First-principles data

monoclinic (P21/c) ZrO2 with Sr on 3.12% of the cation sites and compensating vacancies on 1.56% of the O sites, clamped to the polar phase's (001) plane at -3% biaxial strain, in its own lowest orientation, one quasi-random Zr31SrO63 cell
functional: r²SCAN
remark: not checked against measurements
average clamped static dielectric constant: 19.1
static permittivity normal to the film at fixed strain, with its long axis along the film's normal and its twofold axis in the film's plane: 16.5
mean electronic dielectric constant: 4.84
minimum principal static dielectric constant (clamped, constant strain): 16.2
middle principal static relative permittivity at fixed strain: 20.1
maximum principal value of the clamped static dielectric tensor (constant strain): 20.9

electron-impact ion-pair formation from gas-phase CoO2 giving CoO⁺ and O⁻
functional: ωB97M-V//ωB97X-D3(BJ)
remark: not checked against measurements; a ground state's spin is unsure; spin-contaminated
thermodynamic energy threshold E_thr at 0 K: 10.54 eV

TiO2 (anatase, 8 f.u.) with La on 1 of the Ti sites and F on 1 of the O sites, T = 0 K, single domain, strain fixed at the zero-stress geometry, most favorable configuration found, SG Cm, ideal anatase cell axes, a ≤ b
functional: r²SCAN+rVV10 with its own Born charges and ε∞
remark: this method missed its lab check; a very soft mode makes the permittivity uncertain along one axis; functionals give different space groups; the cell is polar, so this may be a frozen ferroelectric's response
static κ along the a axis: 32.8
ε_b(0): 168
c-axis static dielectric constant: 26.0

methylated silica glass (SiCOH) with three Si atoms per methyl group (simulation cell Si30C10O55H30), one Cl2 molecule, most favorable site in one cell, center to nearest glass atom 2.6 Å before insertion, shortest contact after insertion 2.91 Å for Cl–H, no thermal motion
functional: r²SCAN+rVV10
remark: the glass is a bond-switching model
highest harmonic normal-mode frequency of the gas species with the glass network fixed: 540 cm⁻¹
2nd highest harmonic frequency from the guest-only partial Hessian: 90 cm⁻¹
3rd highest guest harmonic frequency in the frozen-host approximation: 70 cm⁻¹
ω_harm of the guest (4th highest mode, fixed host): 60 cm⁻¹
ω_harm of the guest (5th highest mode, fixed host): 40 cm⁻¹
ω_harm of the guest (6th highest mode, fixed host): 30 cm⁻¹

Ca-Hf co-doped wurtzite GaN with 8.33% Ca and 8.33% Hf on the cation sites, relaxed lattice parameters and positions (zero stress), one Ga40Ca4Hf4N48 SQS, no configurational averaging
functional: LDA
remark: the same calculation in r2SCAN+rVV10 missed its lab check
basal-plane high-frequency permittivity ε_∞,11, 3 ∥ c: 6.00
electronic contribution-only relative permittivity ε_∞,33, 3 ∥ c: 6.20

gas-phase dissociation MePO3H2 → CH3PO2OH + H, parent molecule: methylphosphonic acid
functional: CCSD(T)//ωB97X-D3(BJ)
remark: not checked against measurements
bond dissociation energy at 0 K: 4.91 eV

α-Ga2O3 (space group R-3c), 300 K, relaxation-time approximation
functional: r²SCAN + Boltzmann transport (3- and 4-phonon and isotope scattering)
MFP below which phonons contribute 10% of the lattice thermal conductivity: 3.8 nm
MFP below which phonons contribute 50% of the lattice thermal conductivity: 69 nm
MFP below which phonons contribute 90% of the lattice thermal conductivity: 590 nm

amorphous phase of InGaZnO4 (3 K/ps quench), Ga atom (neighbours O at 1.90, 1.92, 1.97, 1.98 and 1.99 Å; nearest metal Zn at 2.80 Å; 3.74 Å from the defect) at interstitial H (charge 0; as H on metal; nearest metals Zn at 1.7 Å, Ga at 2.2 Å, Ga at 2.7 Å, In at 2.9 Å and Zn at 3.2 Å)
functional: HSE06 on r²SCAN geometries
remark: a learned potential made the glass; this form is never the stable one in HSE06
l = 0 component of the spin population in the atom's PAW augmentation sphere: -0.002 electrons
atomic p spin population (PAW sphere): -0.001 electrons
l = 2 spin population in the atom's PAW augmentation sphere: 0.001 electrons

EtOH adsorbed on 4H-SiC(0001), with one OH on each top Si atom, adsorbed without dissociation, 1.02/nm²
functional: ωB97M-V//r²SCAN+rVV10
remark: not checked against measurements; an idealized termination
binding energy to the surface (negative if bound): -0.51 eV

interstitial F at the (113) twin boundary in C54 TiSi2, one solute atom per 0.72 nm², with a the shortest axis and c the longest
functional: GGA-PBEsol
remark: not checked against measurements
lowest segregation energy relative to an interstitial site in bulk TiSi2 (negative = favored): -2.32 eV

T-phase (P42/nmc) HfO2 (001) film with 3 layers of metal ions and vacuum on both sides, indices in the a, b, c = 3.6, 3.6, 5.2 Å setting, adsorbate-free, no symmetry breaking allowed
functional: r²SCAN+rVV10
remark: this method missed its lab check; keeps its phase only while its symmetry is held
cation interlayer relaxation Δd_1,2 vs. bulk (counted from the surface inward, top and bottom averaged): 2.2 %

the reaction Mo(NH2)F5* → MoF5* + NH2* on Mo/N-terminated β-Mo2N(001)
functional: harmonic transition-state theory on RPBE//rev-vdW-DF2
log10 of the forward rate coefficient in s⁻¹ at 200 °C: 3.8
log10 of the forward rate coefficient in s⁻¹ at 300 °C: 5.2
log10 of the forward rate coefficient in s⁻¹ at 400 °C: 6.2
log10 k_b (s⁻¹ per site, unit coverages) at 300 °C: -7.3

Si(001)-(2×1):H surface, apart from the reacting sites, reaction SiH2Cl* + H* → SiH2* + HCl(g) (elimination from an adsorbed fragment; the group's Cl leaves with the other site's H, and its Si atom bonds to that site) at neighbouring atoms of two dimers in one row (Si-SiH2Cl and Si-H), cell cross-section 2.36 nm² parallel to the surface
functional: transition-state theory on HSE06-D3(BJ)//r²SCAN+rVV10
remark: not checked against measurements
log10 k (s⁻¹) for barrier crossing from the initial state of the path, 400 °C: -8.0
log10 k (s⁻¹) for barrier crossing from the initial state of the path, 600 °C: -3.1
log10 k (s⁻¹) for barrier crossing from the initial state of the path, 800 °C: 0.0
log10 k (s⁻¹) for barrier crossing from the initial state of the path, 1000 °C: 2.1

gallium zinc oxide (amorphous, 2 Ga per 1 Zn), Ga atom (neighbours O at 1.81, 1.82 and 2.00 Å; nearest metal Ga at 2.65 Å; 2.53 Å from the defect) with the most spin in its sphere at an O vacancy holding one H (charge 0; as H on metal; the missing O was bonded to 2 Ga and 2 Zn; nearest metals Zn at 1.7 Å, Ga at 2.1 Å, Zn at 2.4 Å, Ga at 2.5 Å and Ga at 3.5 Å)
functional: HSE06 on r²SCAN geometries
remark: not checked against measurements; a learned potential made the glass; this method's Ga and In couplings were 30 to 70% too small in two measured radicals; the isotropic part lacks core polarization; this form is never the stable one in HSE06
a_iso for ⁶⁹Ga: 1658 MHz
⁶⁹Ga principal HFCC (smallest in magnitude): 1593 MHz
gallium-69 principal hyperfine parameter A of intermediate magnitude: 1599 MHz
gallium-69 principal hyperfine parameter A of largest magnitude: 1783 MHz

gaseous AsMe2(NHMe), name: dimethyl(methylamino)arsine
functional: CCSD(T)//ωB97X-D3(BJ)
remark: not checked against measurements
vertical ionisation energy (VIE): 8.70 eV
IE_ad: 7.63 eV

clean cobalt (0001) versus OH-terminated amorphous SiO2 (4.1 OH/nm²), initial uptake of MoCl5 after the inhibitor acetylacetone (enol) (100 Pa; a full layer wherever it stays), precursor gas at 10 Pa
functional: transition-state theory on optB88-vdW//r²SCAN+rVV10 (no better than guessing on published processes)
remark: r2SCAN+rVV10 missed its lab check on sticking probabilities; first steps on ideal surfaces, not a film's selectivity; one patch of a glass that a learned potential made; the limits are for a further step that takes 1 s or no time; the slab has a lower form; this approach missed its lab check on selectivity; uptake on Co(0001) is rough; uptake on SiO2 may be too low
lower limit of log10 of the uptake-rate ratio Co(0001)/SiO2 at 250 °C: -6.6
lower limit of log10 of the uptake-rate ratio Co(0001)/SiO2 at 400 °C: -8.3
upper estimate of log10 of the uptake rate on Co(0001) relative to SiO2 at 250 °C: 0.0
upper estimate of log10 of the uptake rate on Co(0001) relative to SiO2 at 400 °C: 0.4